We ran DFT (r2SCAN) on hafnium diphosphide (Pnma, no. 62) and found that its enthalpy of formation is -1.01 eV atom⁻¹.